Task: estimate the r2SCAN meta-GGA result for Cm2ZrO5 (C2/c).
Answer: ρ_calc 9.51 g/cm^3, decomposition energy (negative if stable) 38 meV per atom and cohesive energy 7.01 eV per atom

Task: estimate the r²SCAN+U result for LiCu3Mn5O12 (I212121).
Answer: cell volume per atom 10.0 Å^3/atom